crystal & case & functional & remark & energy of the heaped or upright form less the flat-lying form [eV] \\
\hline
4-atom zinc cluster supported on monolayer SnS2 in the 1T phase & non-reacted adsorption configuration & rev-vdW-DF2 & the same calculation in r2SCAN+rVV10 missed its lab check; the flat form isn't level & 0.15 \\
cluster of 5 Bi atoms on Si(111) with each top Si atom bonded to one CH3 & non-reacted adsorption configuration & r²SCAN+rVV10 & this method missed its lab check & -0.99 \\